DFT results

1. alpha-gallium(III) oxide (R-3c, rhombohedral), As on the O site (As_O): r²SCAN r_min(As–O), charge state q = +7 1.82 angstrom, off-center displacement of As (charge state +7) 2.06 angstrom
2. tetragonal Zn₂SnO₄ (zinc orthostannate) (P4₁22, tetragonal), As on the Sn site (As_Sn): r²SCAN (remark: this charge state isn't settled) r_min(As–O), charge state q = 0 1.85 angstrom, off-center displacement of As (charge state 0) 0.08 angstrom